| Formula | Symmetry | Case | Functional | Remark | Result |
|---|---|---|---|---|---|
| K4CuP2 (potassium copper phosphide) | No. 166 | - | r²SCAN | - | V/N 33 Å3/atom |
| Hf3NbO8 (hafnium niobium oxide) | No. 65 | +4.5% [010] uniaxial strain | HSE06 | - | calculated energy band gap 0.0 eV |
| Sc2In3YSb6 (scandium indium yttrium antimonide) | No. 156 | - | SCAN | doubtful: it includes the strain energy of another functional's geometry | formation energy per atom -0.5 eV per atom |
| VGe2 (vanadium germanide) | No. 180 | +1% isotropic strain within the (0001) plane | optB86b-vdW | doubtful: the average over energy may be far from the value at the Fermi level itself, and can even change the other way | DOS within ~0.2 eV of E_F 0.618 states/eV per atom |
| HfMoSn2S8 (hafnium molybdenum tin sulfide) | No. 12 | +1.6% isotropic strain within the (001) plane | r²SCAN | - | DOS within ~0.4 eV of E_F 0.440 states/eV per atom; strain energy per atom 3.305 meV/atom; average in-plane stress (tensile positive) 1.481 GPa |
| In3Al2P3As2 | No. 160 | (0001)-plane biaxial strain: -3.6%, cell clamped out of plane | HSE06 | - | calculated energy band gap 1.4 eV |
| ordered Sn0.25Ge0.75O2 | No. 12 | - | LDA | - | reciprocal of the direction-averaged inverse hole effective mass 1.376 m_e |
| Ni2SnSb (nickel tin antimonide) | No. 187 | +0.75% isotropic strain within the (11-20) plane | LAK | - | DOS within ~0.2 eV of E_F 0.513 states/eV per atom; mean Fermi velocity ⟨v_F⟩ 6.341 10⁵ m/s; strain energy per atom 1.269 meV/atom; average in-plane stress (tensile positive) 1.230 GPa |
| SrBiFeNbO6 | No. 146 | - | mBEEF | - | V/N 14 Å3/atom |
| In5GaAlN7 | R3m | -1% uniaxial strain along [0001] | PBEsol | doubtful | reciprocal of the direction-averaged inverse hole effective mass 0.658 m_e |
| B4NP2As | No. 6 | - | PBEsol | - | Hill-averaged shear modulus G_H 142.2 GPa; Hill-averaged Young's modulus 339.3 GPa; Poisson's ratio (Hill) 0.193; empirical Vickers hardness estimate 21.48 GPa; polycrystalline longitudinal elastic wave velocity v_l 9.871 km/s; transverse wave speed c_T in a polycrystalline solid 6.088 km/s |
| Al5Sb3Te3 | No. 25 | +1.5% isotropic strain within the (001) plane | HSE06 | - | distance from Te to its farthest first-shell neighbor 2.706 angstrom; (001) out-of-plane strain -1.290 % |
| Y4Ir3Au | P4/mmm | - | PET-OMat-S (machine-learned potential) | - | bulk modulus 113 GPa |
| TiZrO4 | C2/m | -1.5% uniaxial strain along [001] | r²SCAN | - | distance from Ti to its farthest first-shell neighbor 2.148 angstrom; average Poisson strain 0.488 % |
| Kr | No. 229 | - | PBEsol+D3(BJ) | - | V/N 47 Å3/atom |
| La4InGaN2 | P-6m2 | on the lattice of Sc4InGaN2 | PBEsol | - | calculated energy band gap 0.0 eV |
| Rb2SiH6 | No. 225 | - | vdW-DF2 | - | reciprocal of the direction-averaged inverse hole effective mass 1.520 m_e |
| Ti-Nb-Pt compound Ti3Nb3Pt2 | No. 155 | - | PET-OMat-S (machine-learned potential) | - | formation energy per atom -0.6 eV per atom |
| Ag-Pd-Zn compound AgPd2Zn | No. 225 | initially in the Fm-3m phase | r²SCAN | - | DOS within ~0.2 eV of E_F 0.192 states/eV per atom; mean Fermi velocity ⟨v_F⟩ 9.509 10⁵ m/s; Hill-averaged shear modulus G_H 25.99 GPa; Hill-averaged Young's modulus 73.66 GPa; elastic modulus C11 156.7 GPa; elastic modulus C12 143.6 GPa |
| YSc2ZnN | P4/mmm | - | MACE-MPA-0 (machine-learned potential) | without LO-TO splitting | maximum zone-center phonon frequency (no LO-TO splitting) 383 cm-1 |
| Au8Zn2Tl | C2/m | - | r²SCAN | - | formation energy per atom -0.1 eV per atom |
| Mn-Fe compound MnFe3 | No. 166 | - | MACE-MPA-0 (machine-learned potential) | - | formation energy per atom 0.1 eV per atom |
| monoclinic AlNbO4 | C2/m | +3% shear strain between [100] and [010] | r²SCAN | doubtful | reciprocal of the direction-averaged inverse hole effective mass 2.947 m_e |
| HgHfN2 | P3m1 | - | r²SCAN+D3(BJ)-ATM | doubtful | average ε_∞ 10.91; long-wavelength refractive index n_∞ averaged over polarisation directions 3.304 |
| Sr2AlNbO6 (strontium aluminum niobium oxide) | No. 225 | +1.2% [111] uniaxial strain | DD-RSH-CAM | - | calculated energy band gap 5.9 eV |
| C6Al2Cl10N2S4 | No. 2 | - | r²SCAN+D4 | doubtful | reciprocal of the direction-averaged inverse hole effective mass 2.994 m_e |
| A15 Zr3Sn | Pm-3n | - | AM05 | - | DOS within ~0.2 eV of E_F 1.379 states/eV per atom |
| PdNiGe2 (palladium nickel germanide) | No. 11 | P = 6 GPa | r²SCAN | - | distance from Pd to its farthest first-shell neighbor 2.893 angstrom; volumetric change -3.744 % |
| BiP (bismuth phosphide) | No. 62 | P = 0.5 GPa | r²SCAN | - | H − H(C2/m) 40.13 meV/atom |
| KNa2VSe4 (potassium sodium vanadium selenide) | No. 121 | - | PBEsol | - | reciprocal of the direction-averaged inverse hole effective mass 0.888 m_e |
| Au2SnSb (gold tin antimonide) | No. 123 | -1.6% [110] uniaxial strain | HSE06 | - | DOS within ~0.2 eV of E_F 0.377 states/eV per atom; mean Fermi velocity ⟨v_F⟩ 12.53 10⁵ m/s |
| Au2ZnSiS2Te2 | No. 5 | - | PBEsol | - | V/N 24 Å3/atom |